Computed values

Compound; Space group; Method; Fermi-level density of states [per eV per atom]
ZnTi₂N MAX phase; -; r2SCAN; 0.47
Ca2Zn2Ge3; Cmcm; r2SCAN; 0.23
B2 ruthenium aluminide; Pm3̄m, cubic; r2SCAN; 0.77
orthorhombic CoLa₂; Pnma, orthorhombic; r2SCAN; 0.84
tetragonal RhGdSi₃; I4mm, tetragonal; r2SCAN; 0.31
Mg5AuZn4; P4/mmm; r2SCAN; 0.29
monoclinic ZnIrBa₃; P2₁/m, monoclinic; r2SCAN+rVV10; 0.70
monoclinic CoMg₃Y; P2₁/m, monoclinic; r2SCAN; 0.56
hexagonal AlInTi₄C₂; P6̄m2, hexagonal; r2SCAN; 0.30
V14MoIr; P4/mmm; r2SCAN; 1.26
cubic Zn₂₀Co₂Zr; Fd3̄m, cubic; r2SCAN; 0.27
tetragonal BiBa₇Sb₂O₂; I4/mmm, tetragonal; r2SCAN+rVV10; 0.38
tetragonal Al₂Ru₂SrB; P4/mmm, tetragonal; r2SCAN; 0.37
Cu2CoSn3S8; R-3m; r2SCAN; 0.24
rhombohedral Al₁₂HfMg₁₆; R3m, rhombohedral; r2SCAN; 0.37
orthorhombic MoNb₆Ta; Cmmm, orthorhombic; r2SCAN; 1.17